{"compound": "Al2Ga4NP3As2", "space_group": "Pm", "method": "PBE0", "remark": "doubtful: it includes the strain energy of another functional's geometry", "enthalpy of mixing ΔH_mix from the Pm end members Ga6NP3As2 and Al6NP3As2 [meV atom⁻¹]": 1.244}